crystal	symmetry	system	theory	remark	result
rhombohedral SrMgTl2Cl6	R-3, rhombohedral	-	MACE-MPA-0 (machine-learned potential)	-	volume 30.1 Å³/atom
monoclinic K2MgGeSeS3	Cm, monoclinic	-	MS-B86bl	-	hole mass (harmonic mean over directions) 1.036 m_e; energy of mixing from K2MgGeSe4 and K2MgGeS4 in the I-42m structure 2.625 meV/atom
LiAgS	Cmme	-	GGA-PBEsol	-	bulk modulus 43 GPa
cubic sodium hexafluoroplatinate (Na2PtF6)	Fm-3m, cubic	-	HSE12s	-	theoretical band gap 5.43 eV
tetragonal YZn2Ga2	I4/mmm, tetragonal	-	GGA-PBEsol	-	density of states within about 0.2 eV of the Fermi level 0.250 states/eV per atom; shear modulus (Hill average) 42.59 GPa; Young's modulus (Hill average) 109.7 GPa; elastic constant C11 128.3 GPa; elastic constant C12 50.60 GPa; elastic constant C13 72.29 GPa
tetragonal Ti3Pt3Ge2Sn	I-4m2, tetragonal	-	PET-OMAD-S (machine-learned potential)	-	bulk modulus 151 GPa
tetragonal Cu8Al	I4/mmm, tetragonal	-	GFN1-xTB (tight binding)	without LO-TO splitting	highest zone-center phonon frequency 163 cm-1
TaMnIrRh	Pmmm	-	PBEsol+DMFT	-	largest lasting moment of a d shell in the paramagnet 2.327 μB; largest instantaneous moment of a d shell 2.863 μB
HgV2O6	Amm2	-	GGA-PBEsol	without LO-TO splitting	highest zone-center phonon frequency 1055 cm-1
monoclinic Ca2Ge2PAs3	C2, monoclinic	-	PET-OMAD-S (machine-learned potential)	-	lowest optical phonon at the zone centre (negative if imaginary) 55.71 cm⁻¹
hexagonal LiBaSb	P-6m2, hexagonal	-	rev-vdW-DF2	-	formation energy -0.94 eV/atom
monoclinic AlSiTe3	C2/m, monoclinic	-	r2SCAN+rVV10	-	volume 29.2 Å³/atom
rhombohedral Au2SiSb	R-3m, rhombohedral	-	MS-B86bl	-	volume 19.8 Å³/atom
tetragonal Sc2CuGa	P4/mmm, tetragonal	-	SG4	-	elastic constant C33 125.6 GPa; elastic constant C44 70.65 GPa; Poisson's ratio (Hill average) 0.281; longitudinal speed of sound in a polycrystal 5.417 km/s; transverse speed of sound in a polycrystal 2.991 km/s; elastic Debye temperature 381.6 K
trigonal magnesium oxide (MgO)	P3m1, trigonal	+1.2% shear strain between [1-100] and [11-20]	rigid-ion Morse (force field)	-	energy relative to the unstrained cell 0.145 meV/atom; shear stress 0.318 GPa
hexagonal Ca2PdAgP2	P-6m2, hexagonal	on the lattice of Ca2PdCuP2	r²SCAN	-	resistivity from phonons at 300 K (in the basal plane) 9.573 μΩ cm; electron-phonon coupling constant λ 0.241; electrons' mean free path at 300 K 20.50 nm
Rb2ZnO2	Ibam	on the lattice of K2ZnO2	LAK	-	theoretical smallest direct gap 3.314 eV
tetragonal RuIn3	P4_2/mnm, tetragonal	-	HISS	-	theoretical band gap 0.59 eV
orthorhombic TaVIn	Imma, orthorhombic	-	rVV10	doubtful: it includes the strain energy of another functional's geometry	formation energy 0.33 eV/atom
hexagonal ZrAuAl	P-6m2, hexagonal	-	rev-vdW-DF2	-	formation energy -0.67 eV/atom
Mo3RuCN	C2	-	r2SCAN+SOC	-	volume 12.0 Å³/atom
trigonal ScGaN2	P3m1, trigonal	-	DD-r2SCANH	-	theoretical smallest direct gap 3.675 eV
VTaNb	I4mm	-	GGA-PBEsol	-	bulk modulus 193 GPa
tetragonal CsRbLi2S2	P4mm, tetragonal	-	GGA-PBEsol	-	lowest optical phonon at the zone centre (negative if imaginary) 66.15 cm⁻¹; mean electronic relative permittivity 4.114; long-wavelength refractive index (mean over directions) 2.028; birefringence (extraordinary less ordinary index) -0.047
orthorhombic Sc3HfZr2Ru6	Immm, orthorhombic	-	HSE	-	density of states within about 0.4 eV of the Fermi level 0.363 states/eV per atom; energy of mixing from ScZrRu2 and ScHfRu2 in the Fm-3m structure -0.158 meV/atom
orthorhombic HgP2	Pna2_1, orthorhombic	+0.75% uniaxial strain along [001]	r²SCAN	-	longest distance from P to its first shell of neighbours 2.567 Å; mean transverse strain -0.233 %
Al3SnCu2	Fmm2	-	r²SCAN	-	density of states within about 0.4 eV of the Fermi level 0.260 states/eV per atom; highest zone-centre vibration of the computed cell 284.4 cm⁻¹; energy of mixing from Al2Cu and Sn2Cu in the I4/mcm structure 50.67 meV/atom
orthorhombic Fr2PdPtH4	Amm2, orthorhombic	-	r2SCAN-L	-	theoretical band gap 0.39 eV
orthorhombic B2NP	Pmc2_1, orthorhombic	-	DFT-LDA	doubtful: it includes the strain energy of another functional's geometry	formation energy -0.54 eV/atom
tetragonal InGa2Al2N5	I-4m2, tetragonal	-	GGA-PBEsol	-	shear modulus (Hill average) 93.13 GPa; Young's modulus (Hill average) 238.4 GPa; elastic constant C11 338.4 GPa; elastic constant C12 58.94 GPa; elastic constant C13 146.3 GPa
tetragonal AgCd2InSe4	I-42m, tetragonal	-	OFR2	-	theoretical band gap 0.37 eV
TiSn2	I4/mcm	-	GGA-PBEsol	-	formation energy -0.29 eV/atom